Q: What does RPBE//rev-vdW-DF2 give for the elementary step MoO₂Cl₂* → MoO₂Cl* + Cl* on NH-covered Mo(110) with 10.7 preadsorbed NH per nm² (1.12 nm² cell) (remark: the layer rearranges into a higher form than its reference, and a lower one may exist; only an estimate, as no saddle converged)?
A: The activation energy from the adsorbed reactant is 0.68 eV, the transition-state energy referenced to the vapour-phase reactant is 0.24 eV and the transition-state destabilization relative to the clean surface, both energies referenced to the gas (positive = less stable) is 2.64 eV.

Q: What does RPBE//rev-vdW-DF2 give for the reaction C2H5* → C2H4* + H* on Rh(111)?
A: The activation energy from the adsorbed reactant is 0.51 eV.

Q: What does rev-vdW-DF2 give for the reaction Ru(EtCp)(dmpd)* → Ru(CH3C(CH)CHC(CH2)CH3)(EtCp)* + H* on Ru(0001) precovered with 7.5 O per nm² (1.59 nm² cell, dmpd: 2,4-dimethylpentadienyl) (remark: this method missed its lab check on clean surfaces' barriers)?
A: The activation energy from the adsorbed reactant is 0.64 eV and the transition-state destabilization relative to the clean surface, both energies referenced to the gas (positive = less stable) is 0.28 eV.

Task: estimate the RPBE//rev-vdW-DF2 result for HCl* → Cl* + H* on CO-precovered Ir(111) (5.8 CO/nm²) (1.03 nm² cell) (remark: the reactant is unbound in this method, so this means little).
Answer: activation energy from the adsorbed reactant 0.24 eV

Q: What does rev-vdW-DF2 give for CH₂NCH(ads) → CHNCH(ads) + H(ads) on Si-terminated tetragonal MoSi₂(112) (remark: this method missed its lab check; the surface itself rearranges; the barrier may be too low, as DFT didn't follow the whole path)?
A: The activation energy from the adsorbed reactant is 1.29 eV.

Task: estimate the r2SCAN+rVV10//rev-vdW-DF2 result for the reaction CH3C(CH)CH3* → CH3C(C)CH3* + H* on Al-terminated Al3Ti(110) (remark: the same calculation in rev-vdW-DF2 missed its lab check).
Answer: activation energy from the adsorbed reactant 0.56 eV

Task: estimate the optB88-vdW//rev-vdW-DF2 result for the reaction Si3H8* → SiH3SiH2* + SiH3* on Si-terminated C54-TiSi2(111) precovered with 10.3 Cl per nm² (1.36 nm² cell) (remark: the same calculation in rev-vdW-DF2 missed its lab check on clean surfaces' barriers; the surface itself rearranges; the layer rearranges into a lower form than its reference; an adsorbed state may be short-lived; it may split as it lands; the layer has a lower arrangement that the search missed; the saddle has no imaginary mode on a rigid slab; counts from the reactant's rearranged layer; the top may be too high, as its layer is in a higher form than the reactant's; may include a further rebuilding of the surface).
Answer: activation energy from the adsorbed reactant 2.36 eV

Q: What does optB88-vdW//rev-vdW-DF2 give for SiH₄(ads) → SiH₃(ads) + H(ads) on CoSi₂(111) (Si termination, Si precoverage 16.1 nm⁻²) (1.12 nm² cell) (remark: the same calculation in rev-vdW-DF2 missed its lab check on clean surfaces' barriers)?
A: The activation energy from the adsorbed reactant is 0.70 eV, the reverse reaction barrier with respect to separately adsorbed products is 1.59 eV and the transition-state energy referenced to the vapour-phase reactant is 0.46 eV.

Q: What does r2SCAN+rVV10//rev-vdW-DF2 give for CH₃CCH₂N(CH₃)CH₃(a) → CH₃CCHN(CH₃)CH₃(a) + H(a) on NiAl(110)-Al/Ni (remark: the same calculation in rev-vdW-DF2 missed its lab check)?
A: The activation energy from the adsorbed reactant is 0.42 eV.